Computed values

| Crystal | System | Functional | Remark | Energy change from the bare film (per HCl taken up, negative if favorable) [eV] |
|---|---|---|---|---|
| a free-standing (001) film of 6 cation layers cut from tetragonal (P42/nmc) HfO2 | indexed on a 3.6 × 3.6 × 5.2 Å cell, with 1 HCl taken up on each face per 25 Å² cell | r²SCAN on r²SCAN+rVV10 geometries | not checked against measurements; the film left that phase as it relaxed, and what it became depends on the search; the bare film is only metastable | -2.088 |
| a free-standing (101) film of 5 cation layers cut from tetragonal (P42/nmc) Hf0.5Zr0.5O2 | indexed on a 3.6 × 3.6 × 5.2 Å cell, Hf and Zr in alternate planes, with 3 HCl taken up on each face per 45 Å² cell | one-shot HSE06 on r²SCAN+rVV10 orbitals and geometries | not checked against measurements; the bare film is only metastable; it may have no barrier to the lower form; only metastable | -1.219 |